- gas-phase ion-pair formation e⁻ + Te(SiMe3) → Te⁻ + SiMe3⁺ + e⁻: B2GP-PLYP-D3(BJ)//ωB97X-D3(BJ) (remark: not checked against measurements) thermochemical reaction threshold ΔE(0 K) 7.24 eV
- HCl-induced splitting of Ga(OH)2(H2O)-OGa(OH)2(H2O) (Ga2O3 model cluster) at its Ga–O bond under aqueous conditions, 3 further explicit waters, etchant at 1 mol/L, its parts already together, a path on which the metal first binds the new group: LC-ωPBE-D3(BJ)/SMD//B3LYP-D4 (remark: this method missed its lab check; the metal has fewer neighbors than in many solids, so may react far more easily than its film; the metal may hold too few waters; ωB97M-V's barriers on metals are below measured ones; forms with a further bridge, which can be much lower, were left out) ΔG‡ at 25 °C (maximum rise in G from the reactants or any prior minimum) 30.2 kJ/mol, log10(k_Eyring/s⁻¹) per bond at 25 °C with 1 mol/L pre-associated etchant 7.5
- tetragonal BaTiO3(001) thin film (space group P4mm) with platinum (001) top and bottom electrodes shorted together, 16 cation planes thick, ending in TiO2 below and BaO above, fcc Pt strained to fit the film, abrupt single-domain model, polarized toward the top interface: r2SCAN+rVV10 (remark: the same calculation in HSE06 missed its lab check) Schottky barrier for electrons ΦBn (P away from the contact) 0.46 eV, n-type Schottky barrier with polarisation pointing towards the interface 1.07 eV, hole injection barrier at the electrode from which the polarization points away 1.77 eV, p-type Schottky barrier with polarisation pointing towards the interface 1.17 eV
- bare tungsten(110), CF3C2H4SH adsorbed, 1.13 nm² cell, gas at 10 Pa: transition-state theory on rev-vdW-DF2//r2SCAN+rVV10 (remark: this method missed its lab check on desorption) common logarithm of the fraction of sites occupied by the intact molecule at equilibrium at 250 °C, disregarding reactions 0.0
- an O vacancy in a stack of amorphous Al2O3 between Ru(0001) electrodes, 5.5 Å from the electrode's outer plane at interface 2, in the amorphous Al2O3, at a site bonded to 3 Al, 10.5×10¹³ per cm²: DFT-HSE06 (remark: one site in one model; run without spin) Bader charge transfer from defect to electrode, in electrons gained by the electrode 1.24, shortest Al-Al distance across the vacancy 3.00 Å
- amorphous InGaZnO4 of low density (5.24 g/cm³), O atom (bonded to 1 Ga and 2 Zn; 2.84 Å from the defect) at an O vacancy holding one H (charge -1; as H on metal; the missing O was bonded to 2 Ga and 1 Zn; nearest metals Ga at 2.0 Å, Ga at 2.2 Å, In at 2.6 Å, Zn at 2.6 Å and Ga at 3.3 Å): DFT-r2SCAN (remark: such values missed their lab check; a learned potential made the glass; it may ionize in a larger cell; metals trap two of the electrons, and in HSE06 such forms are almost never as stable as charge +1) nuclear quadrupole coupling constant C_Q of ¹⁷O 4.91 MHz, electric-field-gradient (EFG) asymmetry η 0.45
- adsorbate-free Mo(110), reaction MoCl5 → MoCl4* + Cl* (dissociative adsorption), 1.12 nm² cell: rev-vdW-DF2//r2SCAN+rVV10 (remark: not checked against measurements) best-site reaction energy, separated reactants to product (best of the sites found) -7.68 eV
- baddeleyite-type HfO2, vacancy on the Hf sublattice adjacent to a Si dopant on a Hf site, charge -3, spin 1/2, about C1 symmetry, nucleus: Hf with 7 O at 2.02 to 2.26 Å, 3.65 Å from the atom with the most spin: DD-PBE0 on HSE06 geometries (remark: the isotropic part lacks core polarization) ¹⁷⁷Hf Fermi contact hyperfine interaction -1.74 MHz, ¹⁷⁷Hf anisotropic hyperfine parameter b (A∥ = a + 2b) 0.08 MHz
- MeCHO adsorbed on amorphous SiO2 with 4.1 Si-CH3 per nm², coverage 0.69 per nm², reacted: C3H7O (with CH3 from the surface, on Si): HSE06-D3//r2SCAN+rVV10 (remark: not checked against measurements; one small patch, and a learned potential made the glass; other products may be lower) reactive adsorption energy E_ads vs. gas-phase adsorbate (more negative = stronger binding) -1.97 eV
- sinoite (Si2ON2), Cu dopant on a Si site, with the pure elements as reservoirs: DFT-HSE06 (remark: not checked against measurements) defect formation energy E^f for a mid-gap Fermi level 6.54 eV, stable charge state q at midgap EF -2 e, ΔEf(q = +1) with the Fermi energy at the VBM 8.82 eV, ΔEf(q = 0) with the Fermi energy at the VBM 9.39 eV, ΔEf(q = -1) with the Fermi energy at the VBM 10.53 eV, ΔEf(q = -2) with the Fermi energy at the VBM 13.14 eV
- reaction Ru(C6H6)* → Ru(cyclo[CCHCHCHCHCH])* + H* on Ru(10-15): harmonic transition-state theory on optB88-vdW//rev-vdW-DF2 (remark: the same calculation in rev-vdW-DF2 missed its lab check on barriers; the barrier may be too low, as DFT didn't follow the whole path) log10 kf(200 °C) in s⁻¹ 4.0, log10 kf(300 °C) in s⁻¹ 5.5, log10 kf(400 °C) in s⁻¹ 6.7, log10(k_rev/s⁻¹) at 300 °C, per site at unit coverages 5.3
- gas-phase ion-pair dissociation e⁻ + PHBr → PBr⁺ + H⁻ + e⁻: CCSD(T)//ωB97X-D3(BJ) (remark: not checked against measurements) thermochemical reaction threshold ΔE(0 K) 11.27 eV